Computed values

- CaBe2Ge2-type SrPd2Sb2: HSE06 hybrid DFT density of states within about 0.2 eV of the Fermi level 0.363 states/eV per atom
- ZrTa5Ru6 [P2/m]: GGA-PBEsol lowest optical phonon at the zone centre (negative if imaginary) 79.93 cm⁻¹